Computed values

PBE gives ScP (space group F-43m, no. 216) a direction-averaged optical dielectric constant of 8.127, a directionally averaged long-wavelength refractive index of 2.851 and a birefringence (n_e − n_o) of 0.000.